Simulation summary

At the r²SCAN level, matlockite-type BaClF (P4/nmm) shows a shear modulus G of 21 GPa and a Young's modulus of 54 GPa.

According to r²SCAN, IrZr₃ (I-42m) has a shear modulus G of 28 GPa and a Young's modulus of 78 GPa.